Simulation summary

According to DD-r2SCAN, vanadium incorporated on the Mg sublattice in rock salt MgO (μ_tot(q = +1) = 2 μB, μ_tot(q = 0) = 3 μB) has a mass-weighted displacement ΔQ between charge states +1 and 0 of 1.11 amu^½ Å and a largest single-atom relaxation between charge states +1 and 0 of 0.10 angstrom.